Calculated properties

When a (112̄0) slab of BaLa₂Co in R3m (6.1 Å film) is calculated with HSEsol, the N(E) within ~0.2 eV of EF is 0.895 states/eV per atom.
We ran hybrid DFT (HSE06) on a (101̄1) slab of RhPt in R3̄m (7.0 Å film) (remark: doubtful: it includes the strain energy of another functional's geometry) and found that its surface energy is 2.16 J m-2.
We ran DFT (r2SCAN) on Pb substituting for Ag in YbAg2Si2 in I4/mmm (1 in 10) (remark: doubtful) and found that its lattice parameter a is 4.204 Å and its c-axis lattice parameter is 10.80 Å.
When a neutral Ge-on-As antisite in Hf6GeAs2 in P31m (27-atom cell, from the pure elements) is calculated with hybrid DFT (HSE06) (remark: doubtful: it includes the strain energy of another functional's geometry), the defect formation energy is 0.36 eV.
We ran DFT (r2SCAN) on P substituting for S (P_S) in a sheet of MnS₂ (1 in 24) (remark: doubtful: the moment doesn't fit the electron count, so bands are partly filled on this k-mesh) and found that its total spin moment per cell is 35.18 μ_B and its maximum local spin moment is 3.149 μ_B.
When a sheet of Pt2S3Se is calculated with DFT (PBEsol) (remark: doubtful), the IP is 6.29 eV.
When Te substituting for Br (Te_Br) (next to 3 Mn) in a sheet of PbMn₂Br₆ (1 in 18) is calculated with HSE03, the calculated largest spacing between adjacent energy levels near the Fermi level is 2.397 eV, the total spin moment per cell is 29 μ_B and the maximum local spin moment is 4.569 μ_B.
When Re substituting for Sn in chalcopyrite ZnSnAs2 (1 in 8) is calculated with DFT (PBEsol), the total spin moment per cell is 1 μ_B and the maximum local spin moment is 0.423 μ_B.
When Ga₅AlAs₅Sb in Cm is calculated with DD-r2SCANH, the calculated largest spacing between adjacent energy levels near the Fermi level is 1.330 eV and the calculated E_gap (HOMO-LUMO) is 1.330 eV.
When a (112̄0) slab of SrNiAl₂ in R3m (4.2 Å film) is calculated with DFT (r2SCAN), the surface energy is 1.08 J m-2.
We ran DFT (r2SCAN) on Y5Si3 in I4/mcm and found that its lattice parameter a is 7.574 Å and its c-axis lattice parameter is 13.56 Å.
When Hf2ZrSnSe8 in P2/m is calculated with optB88-vdW, the N(E) within ~0.4 eV of EF is 0.217 states/eV per atom.
When the (101) surface of ScV2 in I4/mmm (9.0 Å film) is calculated with DFT (r2SCAN), the mean nearest-neighbor separation is 2.525 Å, the slab thickness between the outermost nuclei is 7.242 Å and the shortest nearest-neighbor distance is 2.324 Å.
We ran DFT (PBEsol) on La₂Al₄SnSi₃ in Amm2 and found that its density is 4.838 g cm⁻³, its mean nearest-neighbor separation is 2.664 Å, its lattice parameter a is 5.964 Å, its b is 5.972 Å, its c-axis lattice parameter is 11.35 Å and its average distance from Si to its 5 nearest neighbors is 2.570 Å.
When a (101̄0) slab of CrPdP in P6̄2m (16.4 Å film) is calculated with DFT (PBEsol), the surface energy is 1.54 J m-2.
We ran r2SCAN+rVV10 on Al₄NP₃ in Cm (remark: doubtful: it includes the strain energy of another functional's geometry) and found that its formation energy is -0.79 eV per atom.
When In₈SiGe₃O₄ in C2 is calculated with DFT (r2SCAN), the average distance from Ge to its 4 nearest neighbors is 2.598 Å and the average distance from Si to its 4 nearest neighbors is 2.571 Å.
When CaGa2SnO6 in R-3 is calculated with DFT (PBEsol), the polycrystalline shear modulus in the Voigt-Reuss-Hill approximation is 59.48 GPa, the Young's modulus (Voigt–Reuss–Hill average) is 152.1 GPa, the elastic stiffness constant C11 is 279.8 GPa, the elastic stiffness constant C12 is 102.3 GPa, the elastic stiffness constant C13 is 48.12 GPa and the elastic stiffness constant C33 is 145.3 GPa.
When Ni substituting for Pd (Ni_Pd) (4-fold site) in Y₂Pd₃RhGe₄ in C222 (1 in 9) is calculated with DFT (r2SCAN), the N(E) within ~0.4 eV of EF is 0.503 states/eV per atom.
We ran HISS on a neutral Si vacancy (9-fold site) in YRh6Si4 in P-6m2 (33-atom cell) and found that its N(E) within ~0.4 eV of EF is 0.292 states/eV per atom.
When MnNi₂O₄ in Fd3̄m is calculated with MS2, the calculated bandgap energy is 0.00 eV.
When EuPtSi in P2₁3 is calculated with TASK, the N(E) within ~0.4 eV of EF is 2.305 states/eV per atom, the spin polarization around the Fermi energy is 92.30 % and the maximum local spin moment is 6.495 μ_B.
We ran HSE03+SOC on a (010) slab of Cs₂PbZn₂S₄ in C2/m (8.1 Å film) and found that its EA is 2.21 eV.
We ran DFT-LDA on Cl substituting for Se (Cl_Se) in Sc₄BiTe₂Se in P2/m (1 in 4) (remark: doubtful: it includes the strain energy of another functional's geometry) and found that its energy of substitution is 0.98 eV.
When Fe₈CoPt₅Ni₂ in C2/m (middle pair) is calculated with DFT (r2SCAN), the N(E) within ~0.4 eV of EF is 0.639 states/eV per atom, the spin polarization around the Fermi energy is -57.41 %, the total spin moment per cell is 58.98 μ_B, the maximum local spin moment is 3.236 μ_B and the energy change ΔE on forming the pair from isolated defects is -0.083 eV.
When a (110) slab of FeCoNi₄ in Pmm2 (8.0 Å film) is calculated with SOGGA, the magnetization M is 1.18 μB/atom.
We ran revPBE0 on S substituting for Te (S_Te) in stannite Cu₂CdSnTe₄ (6.25% S) and found that its calculated E_gap (HOMO-LUMO) is 1.283 eV.
We ran optB88-vdW on a (101) slab of Ni₄CuAl₅ in P4/mmm (8.5 Å film) (remark: doubtful: it includes the strain energy of another functional's geometry) and found that its surface energy is 2.28 J m-2.
When a (100) slab of ordered SrSe₀.₈Te₀.₂ in I4/m (19.9 Å film) is calculated with PET-OMAD-S+D3(BJ) (machine-learned potential), the surface energy is 0.81 J m-2.
We ran DFT (PBEsol) on MgLaPdAg in R3m and found that its N(E) within ~0.2 eV of EF is 0.540 states/eV per atom, its mean Fermi speed is 5.255 10⁵ m/s, its polycrystalline shear modulus in the Voigt-Reuss-Hill approximation is 27.45 GPa, its Young's modulus (Voigt–Reuss–Hill average) is 72.40 GPa, its elastic stiffness constant C11 is 111.7 GPa and its elastic stiffness constant C12 is 54.50 GPa.
When Rh6Al6SiGe2 in R-3 is calculated with DFT (PBEsol), the volume per atom is 15.0 Å3/atom.
We ran TM on Sr₂AgB₂S₆ in C2/m and found that its N(E) within ~0.4 eV of EF is 0.134 states/eV per atom.